When H(i) in antiferroelectric lead zirconate is calculated with DFT-HSE06 (remark: this charge state isn't settled), the r_min(H–Pb), charge state q = -3 is 2.01 Å.